DFT results

compound, space group, system, functional, remark, result
KTlAl2Cl8, Cmmm, -, RPBE, doubtful, mh* (harmonic average over directions) 2.748 m_0
SnSi4Ge5, I-4, -, DFT (PBEsol), -, mh* (harmonic average over directions) 0.119 m_0
ordered In0.5Ga0.5S, -, sheet, RPBE, -, mh* (harmonic average over directions) 2.864 m_0
Hf2ZrS6, C2/m, +1.5% (001) biaxial strain, PBE+D3(BJ), -, mh* (harmonic average over directions) 0.671 m_0; strain energy 4.726 meV per atom; average of the two in-plane principal stresses (tension taken as positive) 2.375 GPa
Pb3Zn3S5Se, P3m1, -, DFT (LDA), -, mh* (harmonic average over directions) 0.575 m_0
ordered Mg0.25Zn0.75Se, R3m, -, DFT (PBEsol), -, mh* (harmonic average over directions) 0.266 m_0
ordered W0.5Mo0.5O3, -, "sheet, +2% in-plane uniaxial strain perpendicular to the shortest lattice vector, other dimensions fixed", DFT (PBEsol), -, mh* (harmonic average over directions) 1.262 m_0
ordered ZnIn1.5Al0.5O4, R-3m, -, DFT (PBE), doubtful, mh* (harmonic average over directions) 1.327 m_0